Task: estimate the r²SCAN on r²SCAN+rVV10 geometries result for a substrate-free Hf0.5Zr0.5O2 film with a thickness of 8 cation layers, cut parallel to the (011) plane of the polar Pca21 crystal ([001] polar axis, Hf and Zr on alternating atomic planes, HF adsorbed on both surfaces at 3 per 37 Å² each) (remark: not checked against measurements; includes the effect of the field from its faces' net charge; rough, as the bare film leaves this phase).
Answer: ΔE_ads per HF vs. the bare slab (exothermic if negative) -1.710 eV

Task: estimate the r²SCAN+rVV10 result for a substrate-free ZrO2 film with a thickness of 6 cation layers, cut parallel to the (001) plane of the polar Pca21 crystal (polar along c, 2 F⁻_ads (positive face) and 2 F_O (negative face) per 27 Å² surface cell, polarity labels refer to the as-cut slab) (remark: not checked against measurements; the film left that phase as it relaxed, and what it became depends on the search; rough, as the bare film leaves this phase).
Answer: total-energy change from the pristine slab per charge pair introduced at the surfaces, with HF as reactant and H2O as product (negative = exothermic) -3.225 eV

Task: estimate the PBEsol on r²SCAN+rVV10 geometries result for a substrate-free HfO2 film with a thickness of 8 cation layers, cut parallel to the (011) plane of the polar Pca21 crystal (polar c axis, 1×2 supercell, 3 F⁻ adsorbed on the positive surface and as many O replaced by F on the negative surface per 74 Å² cell) (remark: not checked against measurements; includes the effect of the field from its faces' net charge; it may have no barrier to the lower form; rough, as the bare film leaves this phase; only metastable).
Answer: total-energy change from the pristine slab per charge pair introduced at the surfaces, with HF as reactant and H2O as product (negative = exothermic) -1.917 eV